With MVS, we obtain for CdGaSbSe in R3m a calculated band gap of 1.60 eV.
With DFT-r2SCAN, we obtain for GaSe$_2$Y$_3$ in Immm (+2% biaxial strain in the (001) plane) (remark: without LO-TO splitting) a highest zone-center phonon of 203 cm-1.